We ran r²SCAN on SrIrPt (Imma, orthorhombic) and found that its average volume per atom is 19.4 Å³ per atom.